DFT results

crystal, space group, system, theory, result
Au₄Ti₃, No. 139, "(100) surface plane, 6.7 Å film", DFT-PBEsol, mean density of states in a window of roughly ±0.2 eV centred on EF 1.098 states/eV per atom; near-EF spin polarization 22.02 %; maximum local spin moment 1.064 μ_B
Zn₃MgS₂TeSe, No. 6, -, hybrid DFT (HSE06), hole effective mass (harmonic mean over directions) 0.365 m₀